gas-phase reaction BF3(CO) → BF3 + CO by ωB97M(2)//PBE0-D3(BJ) (remark: this method missed its lab check; a ligand is only loosely held) -> bond dissociation enthalpy at 298 K 7.4 kJ/mol
vacuum-separated Hf0.5Zr0.5O2 (112) slab containing 8 cation planes and constructed from the tetragonal structure (space group P42/nmc), indexed using lattice parameters 3.6, 3.6 and 5.2 Å, Hf planes alternating with Zr planes, 1 O-to-NH exchange(s) per 37 Å² on each of the two surfaces by LDA on r²SCAN+rVV10 geometries (remark: not checked against measurements) -> energy of the crystal that it was cut from relative to the bulk monoclinic (P21/c) phase 84.7 meV per cation
reaction MoHCp(CO)3* → MoH(cyclo[CCHCHCHCH])(CO)3* + H* on Mo(110) by RPBE//rev-vdW-DF2 (remark: this method puts whole depositions too far uphill) -> reaction energy (each species adsorbed separately) 0.20 eV
one antimony atom on an unsupported hexagonal BN monolayer with a 21.8° tilt boundary of five- and seven-membered rings, with N-N bonds by rev-vdW-DF2 on r²SCAN+rVV10 geometries (remark: not checked against measurements) -> barrier to pass through the sheet from where it lands (from above) 3.97 eV, barrier to pass through the sheet from where it lands (from below) 3.96 eV
amorphous InGaZnO4, O atom (bonded to 1 In and 2 Ga; to 1 In, 2 Ga and 1 Zn without the defect; 2.49 Å from the defect) at an O vacancy holding one H (charge +1; as H on metal; the missing O was bonded to 2 In, 1 Ga and 1 Zn; nearest metals Ga at 1.7 Å, In at 2.4 Å, Zn at 2.6 Å, In at 2.8 Å and Zn at 3.2 Å) by r2SCAN (remark: not checked against measurements; a learned potential made the glass; without the cell's charged background, about 0.2 eV higher per unit of positive charge; with the core hole its sign may differ) -> initial-state O 1s binding-energy shift (relative to its element's mean in the defect-free film) 0.34 eV, initial-state O 1s binding-energy shift (relative to the same atom without the defect) -0.06 eV
AlRu [Pm-3m], (4 3 0) facet, unreconstructed, vicinal to (110), most stable step-edge termination (PBEsol, mid-range chemical potentials), lowest-coordinated atom 8-fold Al, excess of 0.5 Al atoms per period relative to bulk plus terraces by r²SCAN+rVV10 on rescaled PBEsol geometries (remark: not checked against measurements) -> work function 4.66 eV
Ga-Zn-O in the amorphous phase (Ga:Zn at. ratio 1:2), O vacancy (charge +1; the missing O was bonded to 4 Zn; nearest metals Zn at 1.7 Å, Zn at 1.7 Å, Zn at 2.2 Å, Zn at 3.2 Å and Zn at 3.3 Å) by HSE06 on r²SCAN geometries (remark: not checked against measurements; a learned potential made the glass; the structure isn't a minimum in HSE06; this form is never the stable one in HSE06) -> standard deviation of the whole ESR pattern from In, Ga and H hyperfine splittings 1.9 mT, standard deviation of the whole ESR pattern from In, Ga and H hyperfine splittings (without the nucleus that adds most) 0.9 mT, participation ratio of the spin (as a share of a cell of about 160 atoms) 0.044
cubic BAs [F-43m], As on B's site, in its lowest form at each charge by HSE06 (remark: not checked against measurements) -> relaxation volume (charge 0) 17.8 Å³, slope of the formation energy with tensile biaxial strain in the (001) plane (charge 0) -246 meV/%, slope of the formation energy with tensile strain under uniaxial stress along [110] (charge 0) -121 meV/%
4H-CSi [P6_3mc], Au_i by r2SCAN (remark: the spin is unsure; a lower state may be missing; the guest may have taken a host atom's site) -> unpaired electrons (charge +2) 1, local moment on the Au atom (charge +2, in its PAW sphere) 0.14 μB
CrB-type AlHf, r2SCAN cell and atomic positions, with b > c > a by r²SCAN with spin–orbit coupling + Boltzmann transport with a constant mean free path (remark: the same calculation in r2SCAN missed its lab check; so anisotropic that a polycrystal's value can lie far from the mean) -> ordinary weak-field Hall coefficient at 295 K (negative if electron-like) (field along a) 12.8 ×10⁻¹⁰ m³/C, ordinary weak-field Hall coefficient at 295 K (negative if electron-like) (field along b) 1.41 ×10⁻¹⁰ m³/C, ordinary weak-field Hall coefficient at 295 K (negative if electron-like) (field along c) 2.02 ×10⁻¹⁰ m³/C, ordinary weak-field Hall coefficient at 295 K (negative if electron-like) (averaged over directions) 5.40 ×10⁻¹⁰ m³/C
BaSe3Ta [P6_3/mmc], r2SCAN-optimized geometry by r2SCAN (remark: without dispersion, so weakly bound layers or chains may lie too far apart) -> mean Fermi velocity 5.17 ×10⁵ m/s
amorphous Si3N4 surface with 4.3 NH2 nm⁻² and 4.3 NH nm⁻², full inhibitor layer of butylamine (bound by BuNH2 → C4H11N*), 1.16 nm² slab cell, inhibitor loading 1.7 molecules/nm² by optB88-vdW//r²SCAN+rVV10 (remark: r2SCAN+rVV10 missed its lab check on layers' densities and losses; another form might fill its gaps; one patch of a glass that a learned potential made; sensitive to the site; the slab has a lower form) -> mean reaction energy per molecule -0.93 eV, reaction energy of putting back the most weakly held molecule -0.77 eV